Task: estimate the HSE result for an interstitial H atom close to the interface between SiO2 and 4H-SiC(11-20) (depth of 0.1 Å in amorphous SiO2 from interface 1, 1 C neighbor(s) in charge state +1, 2 Si neighbor(s) in charge state -1) (remark: one site in one model; its depth differs with its charge; this method missed its lab check).
Answer: transition level above valence band of 4H-SiC (0/-1) 2.36 eV, transition level below conduction band of 4H-SiC (0/-1) 0.78 eV, transition level above valence band of amorphous SiO2 (0/-1) 4.76 eV and transition level below conduction band of amorphous SiO2 (0/-1) 2.71 eV